Simulation summary

YAl3N4 in Cm, no. 8, interstitial Ru atom (Ru_i), atomically ordered alloy by DFT-r2SCAN => minimum Ru–N interatomic distance in charge state 0 1.91 Å, minimum Ru–N interatomic distance in charge state -1 2.05 Å, minimum Ru–N interatomic distance in charge state -2 2.19 Å
ScAl7N8 in Cm, no. 8, Ru incorporated on the Al sublattice (Ru_Al), ordered compound, not a random alloy, Wyckoff site 2a, 4 × N at d_avg = 1.91 Å by DFT-HSE06 => minimum Ru–N interatomic distance in charge state -3 2.07 Å, off-center distance of the Ru dopant, charge state -3 0.48 Å
Al7BN8 in Cm, no. 8, Ru incorporated on the B sublattice (Ru_B), atomically ordered alloy by DD-RSH-CAM => minimum Ru–N interatomic distance in charge state 0 2.03 Å, off-center distance of the Ru dopant, charge state 0 0.30 Å, minimum Ru–N interatomic distance in charge state -1 2.14 Å, off-center distance of the Ru dopant, charge state -1 0.31 Å, minimum Ru–N interatomic distance in charge state -2 2.25 Å, off-center distance of the Ru dopant, charge state -2 0.12 Å
wurtzite GaN in P63mc, no. 186, interstitial Ru atom (Ru_i) by DFT-HSE06 => minimum Ru–N interatomic distance in charge state +2 2.18 Å, minimum Ru–N interatomic distance in charge state 0 1.80 Å